{"formula": "SiF3⁻ formation by gas-phase elimination of atomic F from SiF4⁻", "xc": "ωB97M-V//ωB97X-D3(BJ)", "remark": "not checked against measurements; the ion is at best metastable", "D(0 K) [eV]": 4.12}
{"formula": "bare Rh(111) surface", "case": "In atom (in C2H6In; bonded to 2 C, and to 3 Rh of the surface) of the adsorbed product of the step InMe3 → InMe2* + Me*, areal coverage of 1.01 per square nanometer", "xc": "RPBE ΔSCF on r2SCAN+rVV10 geometries", "remark": "not checked against measurements; the product may have lower forms", "core-level In 3d5/2 binding-energy shift (relative to In bonded to 3 C in gaseous InMe3, after adding the adsorbate-free surface's work function) [eV]": -2.07}
{"formula": "gas-phase reaction e + PtCl(CO)2 → Pt(CO)2 + Cl⁺ + 2e", "xc": "ωB97M-V//ωB97X-D3(BJ)", "remark": "not checked against measurements", "thermochemical onset at 0 K [eV]": 15.13}
{"formula": "Cu_4 cluster on the clean W-terminated WC(0001) surface", "case": "lowest-lying isomer found, unreacted with the support", "xc": "RPBE", "remark": "the same calculation in r2SCAN+rVV10 missed its lab check", "cluster binding energy per atom vs. separated adatoms on the surface (positive = bound) [eV]": 0.14, "reaction energy for cluster(N) → cluster(N−1) + isolated adatom, all adsorbed [eV]": 0.21, "E_f/atom, referenced to the bulk metal [eV]": 0.00, "Eb = (E_slab + n E_atom − E_cluster/slab)/n [eV]": 3.04, "binding energy relative to separate adsorbed clusters of 2 and 2 atoms (positive if bound) [eV]": 0.53}
{"formula": "a-Al2O3/a-In3GaZn2O8 stack", "case": "In atom (bonded to 5 O at 2.00 to 2.34 Å; 2.7 Å into the amorphous In3GaZn2O8 from the interface) in a stack", "xc": "PBEsol ΔSCF on HSE06 geometries", "remark": "atoms' shifts narrowly missed their lab check; one small model of the interface", "In 3d binding energy shift relative to the average inside the amorphous In3GaZn2O8 [eV]": -0.02, "initial-state contribution to the In 3d core-level shift relative to the mean line inside the amorphous In3GaZn2O8 [eV]": -0.10, "final-state contribution to the In 3d core-level shift relative to the mean line inside the amorphous In3GaZn2O8 [eV]": 0.08}
{"formula": "wurtzite GaN", "sg": "P63mc", "case": "W migration by the interstitial mechanism, path: the lowest for long-range travel within one plane, charge +3", "xc": "HSE06", "remark": "not checked against measurements", "migration energy [eV]": 1.35, "migration volume ΔVm = ∂Em/∂P [Å³]": 1.6}
{"formula": "hexagonal wurtzite Al0.75Sc0.25N with a cation-site Be fraction of 8.33% and an anion-site O fraction of 8.33%", "case": "zero stress, single Al32Sc12Be4N44O4 SQS, monodomain state", "xc": "LDA", "remark": "the same calculation in r2SCAN+rVV10 missed its lab check", "piezoelectric strain coefficient d33 [pm/V]": 21.1, "piezoelectric strain coefficient d31 [pm/V]": -7.3, "piezoelectric strain coefficient d15 [pm/V]": -2.2, "effective piezoelectric coefficient d33,f of a clamped film along c [pm/V]": 12.86}
{"formula": "gas-phase reaction SbH2(vinyl) → SbH3 + C2H2", "xc": "ωB97M-V//PBE0-D3(BJ)", "remark": "not checked against measurements", "enthalpy of activation, ΔH‡, at T = 298 K for one step [kJ/mol]": 319.1, "Gibbs free energy of activation at 298 K and 1 bar (one step) [kJ/mol]": 316, "Gibbs free energy of activation at 500 K and 1 bar (one step) [kJ/mol]": 313, "Gibbs free energy of activation at 700 K and 1 bar (one step) [kJ/mol]": 309}
{"formula": "bare Ir(111)", "case": "B atom (in BH; bonded to H, and to 3 Ir of the surface) of reacted BH3 (split into BH (on Ir) and 2 × H (on Ir)), coverage 0.98 per nm²", "xc": "r2SCAN ΔSCF on r2SCAN+rVV10 geometries", "remark": "its lab check passed, but had no case like this; other products may be lower", "B 1s core-level binding energy relative to EF (calibrated against one experimental peak) [eV]": 188.43}
{"formula": "amorphous phase of InGaZnO4 (270 K/ps quench)", "case": "O atom (bonded to 2 In and 2 Zn at 1.94 to 2.59 Å), quenched structure 2, no defects", "xc": "r2SCAN with semicore states", "remark": "such values missed their lab check; a learned potential made the glass", "C_Q (e²qQ/h) of ¹⁷O [MHz]": 4.32}
{"formula": "Hf2Zn", "sg": "I4/mmm", "xc": "rev-vdW-DF2", "V/N [Å3/atom]": 19}
{"formula": "clean Si(001)-(2×1) with a subsurface Ge atom under the reaction site", "case": "reaction SiH4(g) → SiH3* + H* (dissociative adsorption) at the two atoms of one dimer (bare Si and bare Si), A = 2.36 nm² per surface cell", "xc": "transition-state theory on RPBE//r2SCAN+rVV10", "remark": "r2SCAN+rVV10 missed its lab check on barriers", "log10 r (r in s⁻¹ per free site), from the gas phase at 1 Torr and 400 °C": 0.2, "log10 r (r in s⁻¹ per free site), from the gas phase at 1 Torr and 600 °C": 0.9, "log10 r (r in s⁻¹ per free site), from the gas phase at 1 Torr and 800 °C": 1.3, "log10 r (r in s⁻¹ per free site), from the gas phase at 1 Torr and 1000 °C": 1.7}
{"formula": "amorphous In2O3", "case": "In atom (neighbours O at 2.07, 2.09, 2.17, 2.18 and 2.30 Å; nearest metal In at 3.14 Å; 5.12 Å from the defect) at an O vacancy holding one H (charge 0; as H on metal; the missing O was bonded to 3 In; nearest metals In at 1.6 Å, In at 2.1 Å, In at 2.4 Å, In at 3.1 Å and In at 3.8 Å)", "xc": "r²SCAN", "remark": "a learned potential made the glass; this form is never the stable one in HSE06", "s-like net spin within the atom's PAW radius [electrons]": 0.004, "p-orbital spin population in the atom's PAW sphere [electrons]": 0.002, "d component of the site-projected spin magnetisation (PAW sphere) [electrons]": 0.001}
{"formula": "FeSi-type ruthenium monosilicide", "case": "fluorine substitutional on silicon (F_Si)", "xc": "HSE06", "d_min(F–Ru), q = +1 [Å]": 2.12, "F dopant offset from the lattice site at q = +1 [Å]": 0.32, "d_min(F–Ru), q = -1 [Å]": 2.08, "F dopant offset from the lattice site at q = -1 [Å]": 0.45}
{"formula": "a-InGaZnO (In:Ga:Zn = 3:2:1)", "case": "O atom (bonded to 3 In; 1.58 Å from the defect) at interstitial H (charge +1; as a hydroxyl; nearest metals Ga at 2.4 Å, In at 2.6 Å, In at 2.9 Å, In at 2.9 Å and In at 3.1 Å)", "xc": "HSE06 on r2SCAN geometries", "remark": "such values missed their lab check; a learned potential made the glass; includes a lasting rearrangement of the glass", "C_Q (e²qQ/h) of ¹⁷O [MHz]": 2.98}
{"formula": "polar orthorhombic (Pca21) ZrO2 with Er on 18.8% of the cation sites and compensating vacancies on 4.69% of the O sites", "case": "stress-free, one quasi-random Zr26Er6O61 cell, single domain, axis 1 the long one and 3 along the polarization as counted from fluorite", "xc": "PBEsol", "remark": "not checked against measurements; the polar phase is strongly distorted; a more distorted form of the stress-free polar phase is lower", "piezoelectric coefficient e33 [C m⁻²]": 0.10, "piezoelectric coefficient e31 [C m⁻²]": 1.32, "piezoelectric coefficient e32 [C m⁻²]": -0.05, "piezoelectric coefficient e15 [C m⁻²]": 0.28, "piezoelectric coefficient e24 [C m⁻²]": 0.90}